Simulation summary

## ZrMg14Ca [P4/mmm], neutral Ca on the Mg site (site 4 of 5), pure-element reservoirs, 32-atom supercell
MACE-MPA-0 (machine-learned potential) results
formation energy: 0.27 eV